Computed values

Task: estimate the r2SCAN+rVV10, averaged at 300 K result for Lu2CI2 (R-3m, #166).
Answer: direction-averaged hole mass 0.59 m0

Q: What does r2SCAN+rVV10, averaged at 300 K give for GeSi (P63mc, #186)?
A: The direction-averaged hole mass is 0.41 m0.

Task: estimate the r2SCAN, averaged at 300 K result for La2ThO4Te (P4/mmm, #123).
Answer: direction-averaged hole mass 0.67 m0

Q: What does r2SCAN+rVV10, averaged at 300 K give for Cs2Hg3Se4 (Ibam, #72)?
A: The direction-averaged hole mass is 2.77 m0.